Computed values

## zinc-blende gallium arsenide, Ta_Ga defect, charge +1, spin 1/2, about D2d symmetry, nucleus: As with 4 Ga at 2.45 to 2.46 Å, 4.73 Å from the atom with the most spin, mean of 4 alike
DD-PBE0 on HSE06 geometries results
remark: the isotropic part lacks core polarization
isotropic ⁷⁵As hyperfine coupling a: -1.33 MHz
axial ⁷⁵As hyperfine coupling b (A∥ = a + 2b): 1.68 MHz